Formula & Case & Functional & Distance from Be to O (the 2 nearest O) [Å] & Stretching force constant between Be and O (the 2 nearest O) [eV/Å²] & Distance from Be to O (the 3rd nearest O) [Å] & Stretching force constant between Be and O (the 3rd nearest O) [eV/Å²] & Distance from Be to O (the 4th nearest O) [Å] & Stretching force constant between Be and O (the 4th nearest O) [eV/Å²] \\
\hline
β-gallium(III) oxide & Ga-site Be (Be$_{Ga}$), tetrahedral gallium position, defect charge +1 & HSE06 & 1.58 & 9.0 & 1.66 & 5.8 & 1.67 & 4.8 \\